Relaxed structures from a DFT study of a free-standing (001) film of 6 cation layers cut from polar orthorhombic (Pca21) ZrO2; polar axis c, 1×2 cell, with 2 × (OH⁻ added on the positive face and H⁺ added on the negative face), doped with 1 La for Zr and 1 F for O per 53 Å² cell

They can include metastable forms, forms that only their symmetry keeps from distorting, and reference structures, such as a clean host or a free molecule. Many lattices were held, and may come from another functional. Learned potentials proposed many of the starting structures, and made any amorphous part.

A film (1 F, 4 H, 1 La, 49 O and 23 Zr atoms), relaxed in r2SCAN+rVV10:
78
Lattice="5.0622 0 0 0 10.5463 0 0 0 30.6" pbc="T T F"
H 1.53 1.969 7.017
O 2.142 1.326 7.405
H 3.454 4.828 7.431
O 2.696 4.204 7.468
O 4.664 6.048 8.11
O 0.583 8.684 8.191
O 0.268 3.259 8.332
O 4.391 0.62 8.694
Zr 3.537 2.487 8.718
Zr 1.167 4.967 8.773
Zr 1.161 10.52 8.799
Zr 4.06 7.776 8.923
O 2.362 6.564 9.781
O 2.766 9.244 9.792
O 2.176 1.348 10.028
O 2.677 3.9 10.021
O 0.384 4.684 10.72
O 4.717 7.277 10.716
O 4.53 2.123 10.846
O 0.445 9.897 10.763
Zr 3.714 0.261 11.158
Zr 1.498 8.131 11.191
Zr 1.3 2.818 11.334
Zr 3.629 5.411 11.251
O 2.343 6.676 12.446
O 2.815 9.3 12.422
O 2.314 1.374 12.523
O 2.719 4.045 12.536
O 4.654 5.926 13.149
O 0.473 8.546 13.145
O 4.679 0.658 13.164
O 0.414 3.312 13.244
Zr 1.369 10.366 13.742
Zr 3.712 2.446 13.775
Zr 1.343 5.135 13.807
Zr 3.772 7.756 13.752
O 2.338 1.235 15.037
O 2.759 3.886 15.042
O 2.355 6.535 15.033
O 2.772 9.155 15.02
O 4.721 7.235 15.629
O 4.683 1.968 15.681
O 0.41 4.622 15.693
O 0.412 9.874 15.653
Zr 3.728 0.157 16.294
Zr 1.381 2.806 16.285
Zr 3.719 5.459 16.299
Zr 1.382 8.087 16.303
O 2.359 1.405 17.552
O 2.754 4.044 17.555
O 2.341 6.682 17.606
O 2.76 9.303 17.596
O 4.715 0.699 18.186
O 0.417 3.328 18.19
O 4.686 5.959 18.185
O 0.371 8.588 18.163
Zr 3.748 2.48 18.766
Zr 1.348 5.14 18.827
Zr 1.382 10.36 18.825
Zr 3.735 7.734 18.93
O 2.756 3.876 20.014
O 2.367 1.299 20.067
O 2.306 6.451 20.173
O 2.821 9.225 20.205
O 0.408 9.92 20.598
O 4.65 7.134 20.735
O 4.727 1.971 20.828
O 0.367 4.532 20.796
Zr 3.792 0.224 21.247
Zr 1.543 2.834 21.328
Zr 3.614 5.31 21.334
La 1.294 8.095 21.738
O 2.236 1.122 22.591
O 2.609 3.986 22.556
O 2.992 6.613 22.937
F 4.166 9.571 22.865
H 2.435 1.292 23.516
H 2.661 5.976 23.583

A film (1 F, 4 H, 1 La, 49 O and 23 Zr atoms), relaxed in r2SCAN+rVV10:
78
Lattice="5.0622 0 0 0 10.5463 0 0 0 30.7" pbc="T T F"
H 1.524 1.95 7.005
O 2.136 1.306 7.392
H 3.45 4.807 7.416
O 2.692 4.183 7.452
O 4.66 6.028 8.094
O 0.579 8.663 8.176
O 0.263 3.238 8.315
O 4.386 0.598 8.679
Zr 3.533 2.465 8.703
Zr 1.163 4.947 8.756
Zr 1.156 10.499 8.784
Zr 4.055 7.756 8.907
O 2.358 6.543 9.762
O 2.762 9.224 9.778
O 2.172 1.327 10.016
O 2.672 3.879 10.005
O 0.38 4.664 10.702
O 4.712 7.257 10.701
O 0.44 9.877 10.748
O 4.526 2.103 10.827
Zr 3.711 0.241 11.143
Zr 3.624 5.391 11.233
Zr 1.493 8.111 11.174
Zr 1.295 2.799 11.318
O 2.339 6.657 12.424
O 2.811 9.281 12.407
O 2.31 1.357 12.516
O 2.713 4.027 12.521
O 4.677 0.638 13.143
O 4.65 5.907 13.135
O 0.473 8.527 13.133
O 0.404 3.295 13.22
Zr 3.765 7.738 13.733
Zr 1.368 10.349 13.728
Zr 3.711 2.425 13.762
Zr 1.336 5.112 13.79
O 2.336 1.215 15.043
O 2.751 3.857 15.027
O 2.352 6.514 15
O 2.773 9.139 15.01
O 4.714 7.213 15.611
O 0.403 9.853 15.624
O 4.692 1.948 15.652
O 0.413 4.596 15.688
Zr 3.74 0.154 16.289
Zr 1.386 2.775 16.292
Zr 3.706 5.422 16.27
Zr 1.369 8.076 16.269
O 2.738 4.025 17.539
O 2.33 6.664 17.549
O 2.377 1.388 17.585
O 2.765 9.301 17.596
O 4.664 5.948 18.148
O 0.389 8.565 18.141
O 4.754 0.678 18.152
O 0.392 3.308 18.188
Zr 3.753 2.413 18.846
Zr 1.328 5.108 18.754
Zr 3.719 7.743 18.829
Zr 1.406 10.37 18.861
O 2.724 3.906 19.999
O 2.266 6.461 20.088
O 2.315 1.284 20.163
O 2.743 9.06 20.218
O 0.393 9.769 20.564
O 4.676 7.117 20.658
O 4.708 1.995 20.752
O 0.306 4.561 20.793
Zr 1.449 2.867 21.299
Zr 3.538 5.318 21.322
Zr 1.25 8.004 21.251
La 3.852 0.156 21.739
O 2.628 4.05 22.542
O 2.609 6.967 22.591
O 1.606 1.339 22.812
F 0.426 8.783 22.967
H 2.386 6.806 23.511
H 1.72 1.707 23.695

A film (1 F, 4 H, 1 La, 49 O and 23 Zr atoms), relaxed in r2SCAN+rVV10:
78
Lattice="5.0622 0 0 0 10.5463 0 0 0 30.8" pbc="T T F"
H 1.52 1.959 6.984
O 2.134 1.315 7.368
O 2.69 4.192 7.43
H 3.448 4.816 7.394
O 4.658 6.036 8.071
O 0.577 8.672 8.148
O 0.26 3.247 8.288
O 4.385 0.606 8.653
Zr 3.532 2.473 8.679
Zr 1.161 4.955 8.733
Zr 1.155 10.506 8.759
Zr 4.054 7.765 8.883
O 2.356 6.551 9.739
O 2.759 9.231 9.754
O 2.17 1.334 9.993
O 2.67 3.887 9.982
O 0.377 4.671 10.678
O 4.711 7.265 10.677
O 0.436 9.883 10.721
O 4.525 2.111 10.803
Zr 3.709 0.249 11.12
Zr 3.622 5.399 11.21
Zr 1.492 8.119 11.151
Zr 1.294 2.807 11.295
O 2.338 6.665 12.401
O 2.809 9.29 12.384
O 2.309 1.365 12.492
O 2.712 4.035 12.497
O 4.676 0.647 13.118
O 4.649 5.915 13.111
O 0.471 8.536 13.109
O 0.403 3.304 13.197
Zr 3.711 2.433 13.737
Zr 3.764 7.747 13.71
Zr 1.366 10.357 13.705
Zr 1.335 5.121 13.768
O 2.336 1.224 15.019
O 2.75 3.866 15.003
O 2.351 6.523 14.977
O 2.773 9.149 14.988
O 4.693 1.956 15.626
O 4.714 7.222 15.587
O 0.402 9.864 15.6
O 0.414 4.606 15.668
Zr 3.705 5.431 16.247
Zr 1.367 8.086 16.245
Zr 3.74 0.166 16.264
Zr 1.387 2.783 16.268
O 2.739 4.033 17.514
O 2.329 6.676 17.523
O 2.38 1.399 17.562
O 2.762 9.312 17.572
O 4.754 0.689 18.13
O 4.659 5.961 18.127
O 0.385 8.575 18.114
O 0.391 3.314 18.165
Zr 1.324 5.118 18.724
Zr 3.755 2.421 18.829
Zr 3.716 7.758 18.805
Zr 1.405 10.384 18.837
O 2.728 3.921 19.973
O 2.307 1.301 20.136
O 2.249 6.471 20.061
O 2.741 9.077 20.192
O 0.385 9.773 20.531
O 4.661 7.137 20.647
O 0.293 4.575 20.747
O 4.711 2.003 20.753
Zr 1.242 8.031 21.224
Zr 1.452 2.889 21.271
Zr 3.538 5.34 21.282
La 3.832 0.157 21.732
O 2.598 4.125 22.507
F 2.595 7.01 22.533
O 1.739 1.432 22.817
O 0.459 8.912 22.963
H 1.89 1.873 23.66
H 0.508 8.474 23.816

A film (1 F, 4 H, 1 La, 49 O and 23 Zr atoms), relaxed in r2SCAN+rVV10:
78
Lattice="5.0622 0 0 0 10.5463 0 0 0 30.8" pbc="T T F"
H 1.558 1.988 7.004
O 2.176 1.341 7.378
O 2.735 4.211 7.446
H 3.494 4.835 7.41
O 4.703 6.052 8.081
O 0.618 8.691 8.176
O 0.299 3.264 8.279
O 4.428 0.63 8.663
Zr 3.575 2.493 8.687
Zr 1.2 4.966 8.744
Zr 1.199 10.533 8.769
Zr 4.09 7.779 8.892
O 2.395 6.567 9.738
O 2.805 9.256 9.749
O 2.217 1.355 10.006
O 2.711 3.895 10.001
O 0.421 4.678 10.683
O 4.74 7.285 10.694
O 0.486 9.914 10.732
O 4.586 2.13 10.82
Zr 3.756 0.277 11.129
Zr 1.53 8.147 11.143
Zr 3.665 5.401 11.209
Zr 1.345 2.82 11.332
O 2.366 6.669 12.397
O 2.868 9.304 12.366
O 2.382 1.383 12.5
O 2.759 4.053 12.53
O 4.699 5.905 13.081
O 0.522 8.564 13.084
O 4.729 0.674 13.18
O 0.458 3.336 13.252
Zr 3.823 7.744 13.633
Zr 1.431 10.383 13.723
Zr 3.746 2.459 13.802
Zr 1.382 5.149 13.781
O 2.835 9.014 14.942
O 2.285 1.375 15.012
O 2.427 6.525 14.994
O 2.818 3.958 15.065
O 4.817 7.182 15.483
O 0.686 9.886 15.612
O 4.717 2.105 15.699
O 0.484 4.699 15.77
Zr 1.396 8.06 16.171
Zr 1.398 2.831 16.281
Zr 3.747 5.494 16.274
La 3.75 0.063 16.46
O 2.786 4.122 17.603
O 2.309 6.721 17.567
F 4.858 8.602 17.641
O 2.271 1.552 17.797
O 2.355 9.239 18.127
O 0.339 3.49 18.226
O 4.642 6.148 18.323
O 4.795 0.895 18.488
Zr 1.335 5.222 18.696
Zr 3.698 2.62 18.856
Zr 3.58 7.784 19.157
Zr 1.362 0.102 19.28
O 2.447 3.917 20.126
O 5 9.173 20.089
O 2.15 6.508 20.168
O 2.755 1.344 20.334
O 2.474 9.181 20.789
O 4.56 6.806 21.001
O 0.353 1.048 21.131
O 4.96 3.895 21.152
Zr 3.378 5.189 21.486
Zr 1.538 2.681 21.563
Zr 0.984 7.976 21.596
Zr 3.923 10.407 21.646
O 2.455 3.962 22.772
O 2.249 6.718 22.787
O 4.991 9.165 22.777
O 2.695 1.107 22.881
H 2.032 6.343 23.645
H 2.856 1.35 23.796

A film (1 F, 4 H, 1 La, 49 O and 23 Zr atoms), relaxed in r2SCAN+rVV10:
78
Lattice="5.0622 0 0 0 10.5463 0 0 0 30.9" pbc="T T F"
H 1.514 2.007 7.016
O 2.119 1.368 7.42
H 3.415 4.867 7.434
O 2.658 4.243 7.479
O 4.633 6.09 8.103
O 0.509 8.76 8.164
O 0.223 3.294 8.334
Zr 3.49 2.543 8.736
Zr 1.128 0.019 8.814
O 4.354 0.686 8.782
Zr 1.125 5.007 8.781
Zr 4.018 7.815 8.918
O 2.324 6.607 9.774
O 2.724 9.291 9.779
O 2.64 3.943 10.042
O 2.132 1.405 10.05
O 0.346 4.71 10.705
O 4.686 7.323 10.708
O 0.421 9.944 10.766
O 4.486 2.19 10.939
Zr 3.696 0.305 11.154
Zr 3.6 5.451 11.247
Zr 1.468 8.183 11.204
Zr 1.267 2.87 11.376
O 2.328 6.716 12.446
O 2.828 9.346 12.409
O 2.312 1.411 12.534
O 2.69 4.095 12.578
O 4.677 5.934 13.067
O 0.475 8.616 13.111
O 4.697 0.719 13.246
O 0.414 3.363 13.314
Zr 3.676 2.489 13.737
Zr 3.776 7.768 13.695
Zr 1.408 10.401 13.789
Zr 1.317 5.204 13.872
O 2.46 6.517 15.04
O 2.821 9.027 15.022
O 2.353 1.421 15.084
O 2.911 3.949 15.126
O 4.894 7.119 15.422
O 0.683 9.96 15.648
F 4.803 2.092 15.734
O 0.522 4.644 15.797
Zr 3.787 5.532 16.322
Zr 1.324 8.105 16.31
Zr 1.588 2.888 16.403
La 3.768 10.537 16.616
O 2.327 6.717 17.591
O 2.852 4.124 17.652
O 4.858 8.574 17.661
O 2.386 1.593 17.88
O 0.4 3.482 18.164
O 2.362 9.267 18.198
O 4.657 6.068 18.324
O 4.874 0.947 18.582
Zr 1.368 5.245 18.736
Zr 3.822 2.679 19.016
Zr 3.724 7.847 19.102
Zr 1.4 0.087 19.387
O 2.388 3.909 20.145
O 2.212 6.489 20.206
O 5.048 9.182 20.199
O 2.794 1.341 20.424
O 2.515 9.188 20.871
O 4.864 3.734 20.953
O 4.676 6.718 21.012
O 0.398 0.996 21.261
Zr 3.373 5.203 21.461
Zr 1.555 2.65 21.589
Zr 1.039 7.95 21.642
Zr 3.955 10.369 21.771
O 2.42 3.988 22.768
O 2.343 6.717 22.821
O 5.017 9.088 22.861
O 2.743 1.12 22.968
H 2.129 6.315 23.667
H 2.878 1.374 23.884

A film (1 F, 4 H, 1 La, 49 O and 23 Zr atoms), relaxed in r2SCAN+rVV10:
78
Lattice="5.0622 0 0 0 10.5463 0 0 0 30.8" pbc="T T F"
H 1.576 2.002 6.98
O 2.193 1.354 7.353
O 2.747 4.227 7.422
H 3.505 4.851 7.381
O 4.713 6.069 8.03
O 0.311 3.279 8.242
O 0.635 8.703 8.17
O 4.44 0.636 8.646
Zr 1.218 0.004 8.748
Zr 3.59 2.512 8.665
Zr 1.206 4.984 8.711
Zr 4.092 7.787 8.85
O 2.403 6.58 9.717
O 2.822 9.269 9.734
O 2.228 1.376 9.981
O 2.714 3.915 9.978
O 0.415 4.697 10.643
O 4.753 7.3 10.644
O 0.521 9.948 10.721
O 4.596 2.151 10.759
Zr 3.786 0.298 11.087
Zr 1.525 8.154 11.117
Zr 3.664 5.424 11.199
Zr 1.346 2.851 11.299
O 2.366 6.707 12.384
O 2.873 9.331 12.354
O 2.407 1.407 12.467
O 2.746 4.079 12.517
O 4.697 5.948 13.034
O 4.76 0.697 13.116
O 0.489 8.603 13.056
O 0.428 3.351 13.194
Zr 1.479 10.414 13.603
Zr 3.792 7.764 13.66
Zr 3.756 2.453 13.812
Zr 1.362 5.162 13.765
O 2.247 1.309 15.005
O 2.43 6.499 14.983
O 2.699 9.043 14.996
O 2.795 3.915 15.058
O 4.826 7.179 15.42
F 0.53 9.897 15.458
O 4.725 2.047 15.661
O 0.45 4.674 15.677
Zr 1.383 2.832 16.287
Zr 3.741 5.475 16.254
Zr 1.33 8.019 16.291
La 3.688 0.079 16.577
O 2.297 6.72 17.532
O 2.762 4.147 17.597
O 4.863 8.673 17.584
O 2.265 1.587 17.82
O 0.306 3.526 18.115
O 2.322 9.283 18.119
O 4.647 6.134 18.204
O 4.788 0.965 18.55
Zr 1.319 5.242 18.692
Zr 3.719 2.696 18.921
Zr 3.715 7.877 19.009
Zr 1.337 0.107 19.329
O 2.342 3.925 20.096
O 2.198 6.511 20.132
O 4.997 9.196 20.134
O 2.73 1.367 20.361
O 2.46 9.219 20.798
O 4.827 3.764 20.917
O 4.662 6.718 20.912
O 0.353 1.003 21.215
Zr 3.339 5.22 21.402
Zr 1.5 2.672 21.54
Zr 1.002 7.963 21.567
Zr 3.904 10.384 21.712
O 2.382 4.009 22.712
O 2.316 6.745 22.75
O 4.964 9.087 22.788
O 2.699 1.136 22.913
H 2.112 6.362 23.608
H 2.856 1.408 23.82

A film (1 F, 4 H, 1 La, 49 O and 23 Zr atoms), relaxed in r2SCAN+rVV10:
78
Lattice="5.0622 0 0 0 10.5463 0 0 0 30.2" pbc="T T F"
H 1.544 1.984 7.02
O 2.161 1.337 7.395
O 2.725 4.205 7.447
H 3.483 4.828 7.408
O 4.696 6.053 8.079
O 0.613 8.693 8.173
O 0.291 3.259 8.303
O 4.412 0.622 8.673
Zr 3.563 2.489 8.7
Zr 1.195 4.968 8.747
Zr 1.183 10.528 8.785
Zr 4.085 7.778 8.891
O 2.393 6.565 9.748
O 2.796 9.249 9.788
O 2.204 1.35 10.025
O 2.702 3.898 9.999
O 0.409 4.675 10.682
O 4.752 7.282 10.677
O 0.471 9.913 10.744
O 4.555 2.119 10.841
Zr 3.737 0.26 11.149
Zr 3.66 5.414 11.216
Zr 1.523 8.141 11.172
Zr 1.323 2.826 11.321
O 2.385 6.683 12.413
O 2.845 9.313 12.43
O 2.332 1.378 12.533
O 2.744 4.052 12.517
O 4.704 5.926 13.07
O 0.505 8.576 13.085
O 4.703 0.66 13.176
O 0.429 3.309 13.231
Zr 3.81 7.736 13.713
Zr 1.378 10.365 13.729
Zr 3.73 2.451 13.759
Zr 1.391 5.154 13.798
O 2.802 3.803 15.019
O 2.364 6.632 15.019
O 2.327 1.211 15.088
O 2.801 9.171 15.086
O 4.874 7.244 15.41
O 0.591 4.585 15.613
O 0.372 9.861 15.634
O 4.635 1.941 15.777
Zr 1.381 2.813 16.236
Zr 1.383 8.096 16.232
Zr 3.702 0.128 16.328
La 3.809 5.442 16.513
O 2.208 1.392 17.682
O 2.533 3.91 17.7
F 4.779 8.247 17.718
O 2.371 9.323 17.822
O 2.049 6.684 17.9
O 0.151 3.623 18.132
O 4.643 0.626 18.185
Zr 3.671 2.473 18.724
Zr 1.301 5.065 19.124
Zr 1.29 0.14 19.161
Zr 3.33 7.892 19.191
O 4.566 6.124 19.35
O 2.809 3.853 20.099
O 2.727 1.323 20.215
O 4.872 8.999 20.246
O 2.342 9.322 20.409
O 2.292 6.598 20.616
O 0.223 1.251 20.778
O 0.422 4.136 20.942
Zr 3.86 5.286 21.427
Zr 1.797 2.709 21.537
Zr 3.865 10.402 21.58
Zr 1.08 8.18 21.803
O 4.877 6.743 22.345
O 2.861 4.03 22.611
O 0.278 9.751 22.725
O 2.478 1.045 22.767
O 2.842 8.713 22.804
H 1.805 0.451 23.153
H 3.505 8.119 23.18

A film (1 F, 4 H, 1 La, 49 O and 23 Zr atoms), relaxed in r2SCAN+rVV10:
78
Lattice="5.0622 0 0 0 10.5463 0 0 0 30.5" pbc="T T F"
H 1.552 2.112 6.981
O 2.181 1.434 7.281
H 3.609 4.835 7.289
O 2.844 4.228 7.381
F 1.276 8.871 7.636
O 4.947 6.096 7.804
O 4.419 0.468 8.227
O 0.372 3.213 8.167
La 3.981 8.023 8.476
Zr 3.663 2.459 8.566
Zr 1.253 4.977 8.633
Zr 1.224 0.125 8.693
O 2.344 6.556 9.67
O 2.616 9.334 9.844
O 2.284 1.35 9.925
O 2.773 3.861 9.92
O 0.242 9.726 10.365
O 4.699 1.933 10.527
O 0.393 4.615 10.558
O 4.731 7.205 10.554
Zr 3.685 0.2 11.109
Zr 3.671 5.467 11.089
Zr 1.416 8.082 11.101
Zr 1.346 2.841 11.191
O 2.331 1.393 12.429
O 2.743 4.053 12.438
O 2.341 6.662 12.354
O 2.762 9.3 12.402
O 4.713 0.672 12.996
O 4.687 5.939 13.018
O 0.416 8.589 12.997
O 0.396 3.315 13.08
Zr 3.755 7.733 13.643
Zr 3.712 2.463 13.679
Zr 1.352 5.117 13.685
Zr 1.368 10.374 13.676
O 2.369 6.499 14.928
O 2.356 1.225 14.96
O 2.748 3.865 14.971
O 2.786 9.134 14.983
O 4.713 1.939 15.528
O 4.746 7.189 15.482
O 0.406 9.864 15.522
O 0.398 4.6 15.615
Zr 3.74 0.152 16.205
Zr 1.368 2.794 16.209
Zr 3.712 5.459 16.223
Zr 1.373 8.051 16.185
O 2.372 1.411 17.482
O 2.747 4.042 17.498
O 2.356 6.699 17.499
O 2.771 9.332 17.632
O 0.34 8.555 17.906
O 4.766 0.754 17.996
O 0.368 3.331 18.113
O 4.672 6.02 18.145
Zr 3.722 2.439 18.726
Zr 1.33 5.142 18.711
Zr 1.327 10.349 18.729
Zr 3.757 7.806 18.897
O 2.332 1.225 20.016
O 2.668 3.836 19.969
O 2.267 6.429 20.027
O 4.96 9.541 20.049
O 2.449 9.161 20.38
O 4.761 1.73 20.755
O 0.191 4.414 20.757
O 4.611 7.066 20.76
Zr 3.771 0.07 21.319
Zr 1.467 2.795 21.267
Zr 3.447 5.307 21.283
Zr 0.936 8.248 21.475
O 2.506 4.027 22.501
O 2.283 1.13 22.562
O 2.25 6.952 22.589
O 4.899 9.478 22.584
H 2.355 1.271 23.51
H 2.158 6.726 23.519

A film (1 F, 4 H, 1 La, 49 O and 23 Zr atoms), relaxed in r2SCAN+rVV10:
78
Lattice="5.0622 0 0 0 10.5463 0 0 0 30.5" pbc="T T F"
H 1.508 2.131 7.018
H 3.585 4.706 7.136
O 2.139 1.438 7.276
O 2.787 4.19 7.318
F 4.975 6.051 7.613
O 1.174 8.776 7.813
O 0.302 3.292 8.093
O 4.368 0.416 8.245
La 3.947 8.168 8.363
Zr 1.224 0.003 8.629
Zr 3.655 2.376 8.55
Zr 1.327 4.928 8.668
O 2.39 6.505 9.608
O 2.288 1.321 9.916
O 2.746 3.849 9.854
O 2.708 9.311 9.888
O 4.792 7.165 10.36
O 4.683 1.969 10.501
O 0.399 4.592 10.507
O 0.311 9.794 10.455
Zr 3.691 5.487 11.05
Zr 1.408 8.093 11.032
Zr 3.696 0.208 11.11
Zr 1.351 2.794 11.171
O 2.359 6.679 12.293
O 2.34 1.399 12.425
O 2.748 4.06 12.385
O 2.768 9.307 12.406
O 4.708 5.965 12.932
O 4.721 0.692 12.996
O 0.412 8.578 12.953
O 0.401 3.323 13.051
Zr 1.359 5.123 13.633
Zr 3.748 7.749 13.613
Zr 1.368 10.364 13.649
Zr 3.719 2.473 13.661
O 2.35 1.227 14.939
O 2.745 3.876 14.932
O 2.37 6.499 14.883
O 2.78 9.134 14.97
O 4.746 7.186 15.443
O 4.702 1.949 15.516
O 0.395 9.86 15.491
O 0.393 4.603 15.564
Zr 3.734 0.155 16.181
Zr 1.367 2.8 16.174
Zr 3.71 5.461 16.187
Zr 1.366 8.05 16.158
O 2.364 1.414 17.456
O 2.742 4.044 17.461
O 2.354 6.7 17.462
O 2.767 9.334 17.611
O 0.336 8.556 17.876
O 4.76 0.754 17.972
O 0.363 3.336 18.076
O 4.671 6.023 18.109
Zr 3.719 2.44 18.693
Zr 1.327 5.142 18.676
Zr 1.323 10.352 18.705
Zr 3.754 7.808 18.868
O 2.664 3.836 19.935
O 2.331 1.227 19.988
O 2.266 6.43 19.99
O 4.956 9.539 20.021
O 2.445 9.162 20.356
O 4.76 1.73 20.727
O 0.189 4.413 20.721
O 4.609 7.065 20.73
Zr 1.465 2.796 21.236
Zr 3.445 5.307 21.247
Zr 3.768 0.072 21.293
Zr 0.932 8.248 21.448
O 2.28 1.131 22.534
O 2.504 4.028 22.467
O 2.247 6.948 22.556
O 4.896 9.479 22.557
H 2.352 1.272 23.482
H 2.148 6.707 23.481
